crystal	space group	case	method	remark	magnetic moment [μB/atom]	observed
VSe2	P63/mmc	sheet, 2 layers	HSE06+D3(BJ)	-	0.35	-
(100)-oriented Fe2Pd3Ni surface	No. 12	film thickness 7.9 Å	BEEF-vdW	-	1.35	-
(001)-oriented TiTaO4 surface	No. 14	film thickness 10.1 Å	GGA-PBEsol	-	0.00	-
PuB2C	No. 166	-	PBEsol+SOC	-	0.98	-
Mn3SnN	No. 63	-	HSE	doubtful: it relaxed to a cell whose proportions differ from the given one's by over 8%	2.57	Mn3SnN (perovskite, Pm-3m): saturation moment per atom = 0.396 μB (ferromagnetic, per Mn atom)
(100)-oriented Rb3NiO2 surface	No. 136	film thickness 6.2 Å	r²SCAN	doubtful	0.27	-
HfTiMoNi	-	thin (110)-oriented layer, thickness of about 9 Å, with substitution of the outermost Ni by Co	GGA-PBEsol	doubtful	0.03	-
MgV4S8	F-43m	(001) surface, 14.6 Å film	HISS	-	0.46	-